Relaxed structures from a DFT study of the ligand transfer F* + SiHCl(CH3)2 → H* + SiFCl(CH3)2, which hands H to a top Ga atom (originally bonded to 5 F) on GaF3(01-12) at its fivefold site

They can include metastable forms and reference structures, such as a clean host or a free molecule. Learned potentials proposed many of the starting structures, and made any amorphous part.

A slab (C2ClF144Ga48H7Si), relaxed in r2SCAN+rVV10 with the first 56 atoms held:
203
Lattice="14.2072 0 0 0.9766 14.1736 0 0 0 27.5" pbc="T T F"
F 6.819 0.623 6
F 13.922 0.623 6
F 3.511 4.167 6.001
F 10.614 4.166 6
F 7.306 7.71 6
F 14.411 7.71 6
F 3.999 11.253 6
F 11.103 11.253 6
F 2.131 0.551 7.268
F 9.235 0.551 7.268
F 4.355 1.89 7.332
F 11.459 1.89 7.331
F 5.927 4.095 7.269
F 13.031 4.095 7.268
F 1.047 5.433 7.332
F 8.151 5.433 7.331
F 2.62 7.638 7.269
F 9.723 7.638 7.268
F 4.843 8.977 7.332
F 11.947 8.977 7.331
F 6.415 11.182 7.269
F 13.519 11.181 7.269
F 1.536 12.52 7.332
F 8.639 12.52 7.331
Ga 0.254 0.226 7.605
Ga 7.357 0.226 7.605
Ga 4.05 3.77 7.606
Ga 11.153 3.77 7.605
Ga 0.742 7.313 7.606
Ga 7.846 7.313 7.605
Ga 4.538 10.857 7.605
Ga 11.642 10.857 7.605
Ga 3.792 0.278 8.02
Ga 10.896 0.278 8.02
Ga 0.484 3.821 8.02
Ga 7.588 3.821 8.02
Ga 4.28 7.365 8.02
Ga 11.384 7.365 8.02
Ga 0.973 10.908 8.02
Ga 8.076 10.908 8.02
F 7.137 2.047 8.249
F 14.241 2.047 8.249
F 2.252 3.317 8.225
F 9.355 3.317 8.225
F 3.829 5.591 8.25
F 10.933 5.591 8.249
F 6.048 6.86 8.226
F 13.151 6.86 8.225
F 7.626 9.134 8.249
F 14.729 9.134 8.25
F 2.74 10.403 8.225
F 9.844 10.403 8.225
F 4.318 12.678 8.249
F 11.421 12.678 8.249
F 6.536 13.947 8.225
F 13.639 13.947 8.225
F 4.579 3.43 9.455
F 11.667 3.447 9.465
F 1.222 7.038 9.527
F 8.381 6.99 9.458
F 5.07 10.532 9.462
F 12.16 10.541 9.47
F 1.75 14.068 9.461
F 8.853 14.08 9.467
F 3.416 0.877 9.71
F 10.515 0.877 9.71
F 7.214 4.426 9.709
F 14.314 4.406 9.71
F 3.896 8.007 9.685
F 11.039 7.973 9.714
F 7.703 11.513 9.71
F 14.81 11.483 9.72
F 2.462 4.41 10.849
F 4.833 5.773 10.807
F 6.275 7.983 10.8
F 5.765 0.886 10.86
F 12.865 0.887 10.857
F 1.011 2.225 10.853
F 8.111 2.251 10.881
F 9.56 4.433 10.863
F 11.907 5.789 10.874
F 8.608 9.34 10.878
F 2.956 11.5 10.853
F 10.05 11.529 10.862
F 5.296 12.871 10.879
F 12.395 12.879 10.879
F 13.384 7.993 10.978
F 1.51 9.313 10.972
Ga 0.463 0.461 11.212
Ga 7.57 0.473 11.217
Ga 4.265 4.011 11.196
Ga 11.37 4.015 11.218
Ga 8.066 7.562 11.205
Ga 4.754 11.09 11.21
Ga 11.856 11.1 11.225
Ga 0.975 7.537 11.369
Ga 4.529 7.55 11.403
Ga 4.02 0.473 11.478
Ga 11.125 0.478 11.481
Ga 0.717 3.993 11.478
Ga 7.82 4.027 11.479
Ga 11.623 7.567 11.489
Ga 1.206 11.095 11.494
Ga 8.313 11.113 11.479
F 2.215 0.051 11.829
F 9.313 0.061 11.833
F 3.74 2.304 11.837
F 10.823 2.304 11.835
F 6.01 3.609 11.829
F 13.107 3.577 11.824
F 0.406 5.799 11.842
F 7.526 5.857 11.835
F 2.768 7.074 11.796
F 9.801 7.146 11.817
F 4.267 9.369 11.847
F 11.304 9.4 11.839
F 6.505 10.69 11.83
F 0.907 12.932 11.823
F 8.014 12.939 11.845
F 13.598 10.699 11.852
F 0.087 1.088 12.984
F 7.195 1.115 12.987
F 10.983 4.641 12.988
F 3.904 4.674 12.962
F 7.674 8.202 12.984
F 4.384 11.723 12.987
F 11.469 11.752 12.99
F 5.196 7.157 13.112
F 4.561 0.128 13.234
F 11.651 0.143 13.243
F 1.251 3.564 13.212
F 8.335 3.702 13.249
F 12.108 7.208 13.237
F 0.764 8.052 13.178
F 1.779 10.845 13.238
F 8.836 10.77 13.245
F 1.562 5.85 14.29
F 3.129 8.204 14.304
F 2.482 1.044 14.444
F 4.87 2.451 14.431
F 10.053 8.133 14.415
F 6.751 11.674 14.438
F 9.564 1.044 14.461
F 11.925 2.45 14.487
F 13.359 4.547 14.47
F 6.253 4.601 14.469
F 8.603 6.01 14.52
F 12.416 9.559 14.482
F 13.846 11.735 14.476
F 2.046 13.096 14.508
F 9.126 13.085 14.493
Ga 4.46 4.247 14.643
F 5.392 9.543 14.583
Ga 0.671 0.715 14.676
Ga 7.768 0.712 14.675
Ga 11.557 4.254 14.682
Ga 8.269 7.813 14.668
Ga 12.053 11.348 14.676
Ga 4.954 11.37 14.676
Ga 4.793 7.749 14.863
Ga 0.985 4.239 15.047
Ga 1.287 7.658 15.03
Ga 4.275 0.71 15.081
Ga 11.372 0.688 15.101
Ga 8.058 4.226 15.111
Ga 11.867 7.774 15.093
Ga 1.439 11.32 15.096
Ga 8.556 11.323 15.096
F 13.633 7.289 15.327
F 0.943 9.555 15.335
F 6.126 0.259 15.373
F 13.229 0.271 15.378
F 0.537 2.381 15.442
F 7.595 2.384 15.443
F 2.871 3.795 15.4
F 9.899 3.796 15.38
F 11.353 5.912 15.438
F 4.319 5.981 15.388
F 6.576 7.387 15.384
F 3.348 10.885 15.412
F 10.399 10.906 15.386
F 11.871 13.021 15.445
F 8.098 9.465 15.454
F 4.804 13.035 15.451
H 1.857 7.348 16.419
F 11.007 1.244 16.712
F 3.948 1.294 16.69
F 0.686 4.764 16.687
F 7.651 4.786 16.715
F 4.406 8.322 16.701
F 11.403 8.338 16.681
F 1.193 11.899 16.73
F 8.144 11.855 16.704
H 3.085 5.888 18.034
H 4.855 5.776 18.236
H 1.76 8.786 18.295
H 2.834 10.19 18.326
Si 4.102 8.093 18.354
C 3.948 6.282 18.576
C 2.68 9.185 18.723
Cl 5.827 8.81 19.16
H 3.819 6.051 19.636
H 2.551 9.268 19.804

A slab (F143Ga48H), relaxed in r2SCAN+rVV10 with the first 56 atoms held:
192
Lattice="14.2072 0 0 0.9766 14.1736 0 0 0 27.5" pbc="T T F"
F 6.819 0.623 6
F 13.922 0.623 6
F 3.511 4.167 6.001
F 10.614 4.166 6
F 7.306 7.71 6
F 14.411 7.71 6
F 3.999 11.253 6
F 11.103 11.253 6
F 2.131 0.551 7.268
F 9.235 0.551 7.268
F 4.355 1.89 7.332
F 11.459 1.89 7.331
F 5.927 4.095 7.269
F 13.031 4.095 7.268
F 1.047 5.433 7.332
F 8.151 5.433 7.331
F 2.62 7.638 7.269
F 9.723 7.638 7.268
F 4.843 8.977 7.332
F 11.947 8.977 7.331
F 6.415 11.182 7.269
F 13.519 11.181 7.269
F 1.536 12.52 7.332
F 8.639 12.52 7.331
Ga 0.254 0.226 7.605
Ga 7.357 0.226 7.605
Ga 4.05 3.77 7.606
Ga 11.153 3.77 7.605
Ga 0.742 7.313 7.606
Ga 7.846 7.313 7.605
Ga 4.538 10.857 7.605
Ga 11.642 10.857 7.605
Ga 3.792 0.278 8.02
Ga 10.896 0.278 8.02
Ga 0.484 3.821 8.02
Ga 7.588 3.821 8.02
Ga 4.28 7.365 8.02
Ga 11.384 7.365 8.02
Ga 0.973 10.908 8.02
Ga 8.076 10.908 8.02
F 7.137 2.047 8.249
F 14.241 2.047 8.249
F 2.252 3.317 8.225
F 9.355 3.317 8.225
F 3.829 5.591 8.25
F 10.933 5.591 8.249
F 6.048 6.86 8.226
F 13.151 6.86 8.225
F 7.626 9.134 8.249
F 14.729 9.134 8.25
F 2.74 10.403 8.225
F 9.844 10.403 8.225
F 4.318 12.678 8.249
F 11.421 12.678 8.249
F 6.536 13.947 8.225
F 13.639 13.947 8.225
F 4.57 3.441 9.465
F 11.674 3.446 9.466
F 1.254 6.997 9.471
F 8.37 6.991 9.462
F 5.06 10.536 9.465
F 12.165 10.537 9.467
F 1.75 14.076 9.471
F 8.856 14.079 9.466
F 3.418 0.873 9.713
F 10.529 0.874 9.713
F 7.216 4.419 9.711
F 14.322 4.41 9.714
F 3.914 7.97 9.708
F 11.017 7.968 9.71
F 7.706 11.51 9.711
F 14.805 11.516 9.708
F 6.263 7.976 10.844
F 5.77 0.882 10.861
F 12.879 0.874 10.873
F 1.016 2.236 10.902
F 8.119 2.24 10.877
F 2.461 4.419 10.862
F 9.566 4.425 10.86
F 4.818 5.777 10.858
F 11.915 5.784 10.872
F 13.362 7.975 10.867
F 1.507 9.327 10.878
F 8.61 9.333 10.871
F 2.95 11.51 10.865
F 10.057 11.522 10.862
F 5.298 12.869 10.879
F 12.409 12.871 10.882
Ga 0.474 0.458 11.227
Ga 7.575 0.467 11.22
Ga 4.267 4.009 11.217
Ga 11.371 4.01 11.22
Ga 0.959 7.547 11.239
Ga 8.061 7.556 11.215
Ga 4.757 11.09 11.219
Ga 11.857 11.095 11.22
Ga 4.029 0.47 11.481
Ga 11.131 0.47 11.486
Ga 0.719 4.017 11.49
Ga 7.822 4.017 11.481
Ga 4.522 7.55 11.475
Ga 11.62 7.558 11.481
Ga 1.205 11.092 11.466
Ga 8.314 11.102 11.481
F 2.221 0.042 11.831
F 9.323 0.049 11.829
F 3.736 2.297 11.842
F 10.839 2.297 11.84
F 6.014 3.589 11.825
F 13.117 3.587 11.83
F 0.416 5.839 11.84
F 7.528 5.845 11.835
F 2.717 7.114 11.798
F 9.808 7.136 11.815
F 4.228 9.382 11.837
F 11.325 9.391 11.841
F 6.505 10.683 11.829
F 13.61 10.679 11.827
F 8.018 12.931 11.839
F 0.932 12.915 11.862
F 0.102 1.074 13.006
F 7.203 1.1 12.99
F 3.902 4.645 12.986
F 11 4.641 12.988
F 0.604 8.171 12.997
F 7.7 8.197 12.982
F 4.378 11.73 12.989
F 11.501 11.734 12.993
F 4.563 0.128 13.24
F 11.671 0.135 13.244
F 8.358 3.673 13.235
F 5.115 7.194 13.203
F 12.137 7.221 13.233
F 1.75 10.739 13.241
F 8.858 10.768 13.235
F 1.256 3.719 13.253
F 3.032 8.099 14.315
F 2.465 0.998 14.44
F 9.577 1.021 14.444
F 13.366 4.585 14.45
F 10.061 8.114 14.431
F 13.884 11.642 14.429
F 6.771 11.67 14.436
F 4.829 2.437 14.494
F 11.963 2.444 14.483
F 6.27 4.547 14.452
F 8.641 5.984 14.472
F 5.375 9.533 14.455
F 12.466 9.536 14.51
F 9.142 13.075 14.483
F 1.534 6.065 14.561
F 2.01 13.068 14.642
Ga 0.666 0.73 14.709
Ga 7.773 0.696 14.683
Ga 4.463 4.242 14.682
Ga 11.569 4.242 14.683
Ga 8.263 7.784 14.676
Ga 1.178 7.895 14.744
Ga 4.976 11.315 14.67
Ga 12.068 11.325 14.684
Ga 4.27 0.666 15.098
Ga 11.371 0.689 15.098
Ga 8.072 4.221 15.096
Ga 0.962 4.29 15.111
Ga 4.757 7.765 15.053
Ga 11.855 7.754 15.106
Ga 1.47 11.276 15.056
Ga 8.565 11.308 15.096
F 6.125 0.246 15.376
F 13.231 0.266 15.403
F 0.525 2.404 15.435
F 7.618 2.366 15.439
F 2.812 3.819 15.378
F 9.922 3.771 15.363
F 4.328 5.916 15.43
F 11.38 5.906 15.442
F 6.616 7.344 15.369
F 13.674 7.329 15.35
F 8.111 9.461 15.431
F 3.312 10.852 15.352
F 10.42 10.886 15.375
F 4.798 12.979 15.435
F 11.935 12.997 15.441
H 1.131 9.3 15.46
F 4.363 8.353 16.646
F 3.878 1.207 16.702
F 10.998 1.242 16.703
F 0.567 4.765 16.735
F 7.722 4.788 16.702
F 11.436 8.328 16.695
F 0.983 11.409 16.715
F 8.192 11.876 16.697
